trigonal K3Ga3S3Te2Se in P31m, No. 157 was studied in HSEsol+SOC, where its calculated bandgap energy equals 0.0 eV.
SnPtS2Se2 in P-3m1 (-1% biaxial strain in the (0001) plane) was studied in OFR2, where its calculated bandgap energy equals 0.5 eV.